DFT results

crystal & symmetry & theory & result \\
\hline
Co$_{3}$Ni$_{3}$Se$_{8}$ & R$\bar{3}$m & r2SCAN & Ni 3d partial density of states at the Fermi level per eV per Ni atom 0.63; Co 3d partial density of states at the Fermi level per eV per Co atom 0.52; Se 4p partial density of states at the Fermi level per eV per Se atom 0.37 \\
Ir$_{2}$Ni$_{2}$Y$_{2}$P$_{3}$ & I$\bar{4}$m2 & r2SCAN & Y 4d partial density of states at the Fermi level per eV per Y atom 0.58; Ni 3d partial density of states at the Fermi level per eV per Ni atom 0.52; Ir 5d partial density of states at the Fermi level per eV per Ir atom 0.26; P 3p partial density of states at the Fermi level per eV per P atom 0.22 \\